Calculated properties

Compound & Case & Functional & Remark & Result \\
\hline
Si(001)-(2×1) surface terminated with hydrogen except at the reaction site & band of the umbrella of CH3 bonded to Si (one mode per cell) at the reacting site after the step SiH3CH3(g) → SiH2CH3* + H* (at the two atoms of one dimer (bare Ge and bare Ge)), supercell cross-section 2.4 nm² & PBEsol & not checked against measurements; the product may have lower forms; rough, from few k-points & infrared intensity (per cell, summed over both in-plane directions) 4.8 km/mol \\
OH-terminated α-cristobalite SiO$_2$(101) with 4.9 single Si-OH groups per nm² & band of the bend of OH bonded to Si (mixed with the motion of the slab's own bonds; the lower in wavenumber of 2 such; one mode per cell) at the reacting site after the step O-H* + SiH2I2 → O-SiH2I* + HI, supercell cross-section 1.6 nm² & rev-vdW-DF2 & not checked against measurements; the product may have lower forms; less sure, as it couples to atoms that were held & infrared intensity (per cell, field normal to the surface) 3.0 km/mol \\
β-Si$_3$N$_4$(0001) surface terminated with 6.0 NH$_2$ and 6.0 NH per nm² & band of the N-H stretch of hydrogen-bonded NH2 bonded to two Si (the higher in wavenumber of 2 such; one mode per cell) at the reacting site before the step N-MoF5* + N2H4 → N-MoF4(NHNH2)* + HF (earlier: MoF6 binds at N-H and loses F as HF; one surface proton had also moved), supercell cross-section 1.5 nm² & r2SCAN+rVV10 & not checked against measurements & infrared intensity (per cell, field normal to the surface) 150 km/mol \\